[Stillinger-Weber (force field)] Cd4S3Se in P3m1, under biaxial strain of -1.5% in the (0001) plane: E(ε) − E(0) = 4.810 meV per atom, average in-plane normal stress (+ tensile, − compressive) = -2.058 GPa
[MEAM (force field)] PtFe in R-3m, -1% biaxial strain in the (0001) plane (remark: not the ground state): E(ε) − E(0) = 3.157 meV per atom, average in-plane normal stress (+ tensile, − compressive) = -3.808 GPa
[vdW-DF-C09] calcium cadmium zinc sulfide CaCdZnS3 in P3m1, under biaxial strain of +1% in the (0001) plane: E(ε) − E(0) = 1.264 meV per atom, average in-plane normal stress (+ tensile, − compressive) = 0.840 GPa
[MACE-MPA-0 (machine-learned potential)] indium gallium aluminum antimonide In2GaAlSb4 in P-4m2, uniaxial [001] strain of +1%: E(ε) − E(0) = 0.358 meV per atom, uniaxial stress (tension positive) = 0.350 GPa
[PBEsol] tungsten molybdenum silicide W2MoSi6 in C222, under biaxial strain of -1.2% in the (100) plane: E(ε) − E(0) = 6.703 meV per atom, average in-plane normal stress (+ tensile, − compressive) = -6.781 GPa
[SevenNet-l3i5+D3(BJ) (machine-learned potential)] 2H-tungsten diselenide, [1-100] axis strained by +2%, remaining dimensions unchanged: E(ε) − E(0) = 3.825 meV per atom, uniaxial stress (tension positive) = 3.025 GPa
[MACE-MPA-0+D3(BJ) (machine-learned potential)] ScAlO3 in R3c, +2% uniaxial strain along [1-100]: E(ε) − E(0) = 3.377 meV per atom, uniaxial stress (tension positive) = 5.550 GPa
[SevenNet-0 (machine-learned potential)] Zr-Sn compound Zr3Sn in Fm-3m, uniaxial [111] strain of +1.5%: E(ε) − E(0) = 1.231 meV per atom, uniaxial stress (tension positive) = 1.094 GPa